Computed values

TaSi₃C₄ (space group No. 6), lattice fixed to that of GeSi₃C₄ by DFT-PBEsol -> nearest-neighbor distance averaged over all atoms 1.806 Å, average distance from the Ta site to its 2 nearest neighbors 2.099 Å
GeSc₂Te₄, sheet by DFT (LDA) -> electron effective mass m* 1.33 m_0